DFT results

Task: estimate the MACE-MPA-0+D3(BJ) (machine-learned potential) result for tetragonal In3P2As (I-4m2).
Answer: bulk elastic modulus 68 GPa

Task: estimate the MACE-MPA-0 (machine-learned potential) result for cubic LiBiHf2O6 (Fm-3m).
Answer: bulk elastic modulus 172 GPa

Task: estimate the DFT-PBE result for hexagonal IrCu (P-6m2).
Answer: bulk elastic modulus 235 GPa

Q: What does MACE-MPA-0 (machine-learned potential) give for hexagonal ZnIn2GeO6 (P-6m2)?
A: The bulk elastic modulus is 113 GPa.

Task: estimate the DFT (LDA) result for monoclinic Te8Se (C2).
Answer: bulk elastic modulus 44 GPa

Q: What does rVV10 give for 1T-tungsten(IV) telluride?
A: The bulk elastic modulus is 39 GPa.

Task: estimate the DFT-PBEsol result for tetragonal NaKHgTe2 (P-4m2).
Answer: bulk elastic modulus 24 GPa

Q: What does SevenNet-0 (machine-learned potential) give for monoclinic HfSiC2 (Cm)?
A: The bulk elastic modulus is 182 GPa.

Q: What does GFN1-xTB (tight binding) give for hexagonal WZrSe4 (P-6m2)?
A: The bulk elastic modulus is 50 GPa.

Q: What does DFT-PBEsol give for trigonal Cd3S2Te (P3m1)?
A: The bulk elastic modulus is 52 GPa.

Task: estimate the CHGNet 0.3.0 (machine-learned potential) result for rhombohedral Ti2RuFeO6 (R3).
Answer: bulk elastic modulus 142 GPa

Q: What does PET-OMat-S (machine-learned potential) give for orthorhombic La2Co3Cu3 (Pmmm)?
A: The bulk elastic modulus is 88 GPa.

Task: estimate the SevenNet-0 (machine-learned potential) result for monoclinic ordered Ta0.25Nb0.75Se2 (P2/m).
Answer: bulk elastic modulus 46 GPa

Task: estimate the DFT-PBE result for hexagonal zinc monoselenide (P6_3mc) (constrained to the ZnS lattice).
Answer: bulk elastic modulus 109 GPa
Measurements on unstrained ZnSe (F-43m) find a bulk modulus of 61.8 GPa.

Q: What does SevenNet-l3i5 (machine-learned potential) give for tetragonal ordered Sn0.25Si0.75 (P-4m2) (constrained to the GeSi3 lattice)?
A: The bulk elastic modulus is 102 GPa.

Task: estimate the r2SCAN+rVV10 result for orthorhombic IrAl3 (Pmm2).
Answer: bulk elastic modulus 167 GPa